Simulation summary

Fe2Pt in I41/amd, interstitial Ni by r2SCAN => relaxation volume of one Ni interstitial 10.6 Å3, total magnetic moment of the cell with one extra Ni atom relative to the pristine cell 0.19 μB
Co3 Fe2 in I4/mmm, nickel interstitial (Ni_i) by r2SCAN => relaxation volume of one Ni interstitial 18.5 Å3, total magnetic moment of the cell with one extra Ni atom relative to the pristine cell 1.11 μB
C2 Cs1 N5 in C2/c, nickel interstitial (Ni_i) by r2SCAN => relaxation volume of one Ni interstitial 41.1 Å3, total magnetic moment of the cell with one extra Ni atom relative to the pristine cell 0.00 μB
Ni1 P1 Sc1 in Pnma, interstitial nickel (Ni_i) by r2SCAN => relaxation volume of one Ni interstitial 14.9 Å3, total magnetic moment of the cell with one extra Ni atom relative to the pristine cell 0.00 μB